We ran r2SCAN meta-GGA on layered perovskite Nb$_{2}$Sr$_{2}$O$_{7}$(010) surface [No. 36] (outermost layer O, subsurface Sr, O and Nb) and found that its isotropic part of the surface stress tensor (positive for tension) is 0.1 N/m.

When MoBiO$_{4}$F(20-1) surface [No. 12] (outermost layer O, subsurface Bi) is calculated with r2SCAN meta-GGA, the isotropic part of the surface stress tensor (positive for tension) is 0.2 N/m.

When Al$_{6}$Ge$_{5}$(10-11) surface [No. 167] (outermost layer Al, subsurface Al and Ge) is calculated with r2SCAN meta-GGA, the isotropic part of the surface stress tensor (positive for tension) is 0.0 N/m.

We ran r2SCAN meta-GGA on CuLa$_{3}$(001) surface [No. 63] (outermost layer La, subsurface LaCu) and found that its isotropic part of the surface stress tensor (positive for tension) is -0.3 N/m.

When the (110) surface of MoSi2-type FeAl2 [I4/mmm] (ending in FeAl2 over FeAl2) is calculated with r2SCAN meta-GGA, the isotropic part of the surface stress tensor (positive for tension) is 1.4 N/m.

We ran r2SCAN meta-GGA on PtRu$_{5}$(10-11) surface [No. 189] (outermost layer half a plane of Ru, subsurface Ru, Ru and Pt) and found that its isotropic part of the surface stress tensor (positive for tension) is 3.5 N/m.

When Rh$_{2}$YbSi$_{2}$(103) surface [No. 139] (outermost layer Rh, subsurface Si) is calculated with r2SCAN meta-GGA, the isotropic part of the surface stress tensor (positive for tension) is -0.2 N/m.

When IrSr$_{2}$O$_{4}$(001) surface [No. 139] (outermost layer O, subsurface Sr) is calculated with r2SCAN meta-GGA, the isotropic part of the surface stress tensor (positive for tension) is 1.7 N/m.